PBEsol on r2SCAN+rVV10 geometries run on freestanding (100)-oriented Hf0.5Zr0.5O2 thin film 6 cation layers thick, cut from the ferroelectric orthorhombic Pca2_1 phase, polar axis c, Hf and Zr in alternate planes, with 2 × (O replaced by NH) on each face per 26 Å² cell (remark: not checked against measurements; the bare film is only metastable) finished: energy change from the bare film (per O replaced by NH, taking up NH3 and giving off H2O, negative if favorable) = 0.969 eV